surface reaction CH<sub>3</sub>* + O* ⟶ CH<sub>2</sub>* + OH* on the Ir(111) slab | harmonic transition-state theory on rev-vdW-DF2 (remark: this method missed its lab check on barriers) | log10 of the forward rate constant in s⁻¹ (200 °C, per site at unit coverages) -1.0 | log10 of the forward rate constant in s⁻¹ (300 °C, per site at unit coverages) 1.3 | log10 of the forward rate constant in s⁻¹ (400 °C, per site at unit coverages) 2.9 | log10 of the backward rate constant in s⁻¹ (300 °C, per site at unit coverages) 3.5
amorphous InGaZnO4 of low density (4.75 g/cm³), In atom (bonded to 5 O; 3.57 Å from the defect) at an O vacancy (charge 0; the missing O was bonded to 2 In and 1 Ga; nearest metals Ga at 1.6 Å, In at 1.8 Å, In at 2.4 Å, Ga at 3.4 Å and In at 3.6 Å) | LAK on r2SCAN geometries (remark: such values missed their lab check, which had only other elements; a learned potential made the glass) | quadrupole coupling C_Q of ¹¹⁵In 74 MHz